Calculated properties

With r2SCAN+SOC, we obtain for Ag1 Ir2 Zn4 in Cmmm a formation energy of -0.2 eV/atom.
Calculations on Al1 Co1 Li1 V1 in F-43m (+2.4% biaxial strain in the (001) plane) with PET-OMat-S (machine-learned potential) yield an energy relative to the unstrained cell of 10.26 meV/atom and a mean in-plane stress, positive in tension of 5.553 GPa.
With PET-OMAD-S (machine-learned potential), we obtain for S1 Zr2 in P6_3/mmc (+1.5% uniaxial strain along [0001], other dimensions held) (remark: without LO-TO splitting) a highest zone-center phonon of 312 cm-1.
Calculations on SrSc2S4 in I422 with DFT-r2SCAN yield a static dielectric constant of 13.